ωB97M-V/SMD//B3LYP-D4 with no outer waters run on aqueous [SeO(OH)2], trigonal pyramidal, singlet finished: q_IAO(Se) = 1.79 e, IAO charge on the oxo ligand = -1.00 e, IAO charge per coordinated OH group (avg.) = -0.40 e, most positive H atomic charge (IAO) = 0.423 e